First-principles data

formula, space group, method, remark, formation energy from the elements [eV/atom]
TiMoN2, P312, r2SCAN-L, -, -1.11
orthorhombic CsRb2KH4, "Cmmm, No. 65", PBEsol, -, -0.19
trigonal GaBP2, "P3m1, No. 156", PET-OMAD-S (machine-learned potential), -, -0.16
tetragonal AuInGa2, "P4/mmm, No. 123", HSE06, -, -0.02
orthorhombic Cu2CdZrS2Se2, "Fmm2, No. 42", r2SCAN, -, -0.84
tetragonal CaCu2GeSi, "I4mm, No. 107", MACE-MPA-0 (machine-learned potential), -, -0.40
monoclinic Ga4Se3STe2, "Cm, No. 8", r2SCAN, -, -0.64
triclinic Ba2TeSe2S, "P1, No. 1", SCAN, doubtful: it includes the strain energy of another functional's geometry, -1.55
orthorhombic Ca2ZnNi2, "Immm, No. 71", PBEsol, -, -0.22
monoclinic Na2Li2TiO4, "C2/m, No. 12", mBEEF, doubtful: it includes the strain energy of another functional's geometry, -2.48
trigonal InGaAlSb3, "P3m1, No. 156", PET-OMat-S (machine-learned potential), -, -0.12
tetragonal Cr3S2, "I4/mmm, No. 139", BEEF-vdW, -, -0.21
tetragonal Cs2SCl4Br2, "I4/mmm, No. 139", r2SCAN+D3(BJ)-ATM, doubtful: it includes the strain energy of another functional's geometry, -1.26
Cu2HgSnSe2Te2, C2, HSE06, -, -0.33
tetragonal MgZr2Sn, "P4/mmm, No. 123", LDA, -, -0.37
tetragonal TiPdCu, "I4mm, No. 107", LDA, doubtful: it includes the strain energy of another functional's geometry, -0.45
KBa2ReO6, Fm-3m, MACE-MPA-0+D3(BJ) (machine-learned potential), -, -2.39
tetragonal AuGaS2, "P4_2/m, No. 84", PBEsol+D3(BJ), doubtful: it relaxed to a cell whose proportions differ from the given one's by over 8%, -0.39
tetragonal CuIn3As2S2, "P-4m2, No. 115", TM, -, -0.30
orthorhombic Pb6S2TeSe3, "Amm2, No. 38", TPSS, doubtful: it includes the strain energy of another functional's geometry, -0.53
HgBi2F8, C2/m, HSE06, -, -2.17
cubic TaFe2In, "Fm-3m, No. 225", r2SCAN, -, 0.16
cubic NbLiCu4, "F-43m, No. 216", MS1, -, 0.10
tetragonal PdInSb, "P4/nmm, No. 129", MACE-MPA-0 (machine-learned potential), -, -0.36